Simulation summary

Calculations on O vacancy with added S near the amorphous Al2O3/amorphous InGaZnO4 interface (distance from interface 1 into the amorphous Al2O3: 0.6 Å) with HISS (remark: one site in one model; includes a wider rearrangement of the stack; its depth differs with its charge; the same calculation in HSE06 missed its lab check) yield a (+4/+2) charge transition level above the VBM of amorphous InGaZnO4 of 2.24 eV. Calculations on O vacancy with added N near the amorphous SiO2/amorphous InGaZnO4 interface (distance from interface 1 into the amorphous SiO2: 0.3 Å) with DFT-HSE06 (remark: one site in one model; the passivant doesn't stay bonded at the defect; a nearby site is lower; a lower state of another sort isn't counted; includes a wider rearrangement of the stack; an unsure charge correction; its depth differs with its charge; this method missed its lab check) yield a (+4/+3) charge transition level above the VBM of amorphous InGaZnO4 of 0.98 eV.